Calculated properties

With hybrid DFT (HSE06), we obtain for monoclinic ordered Sn0.25Ge1.75Te (space group Cm, no. 8) (remark: doubtful: it includes the strain energy of another functional's geometry) an energy relative to the composition-weighted average of Sn2Te and Ge2Te in their Cmcm forms of 25.10 meV atom⁻¹.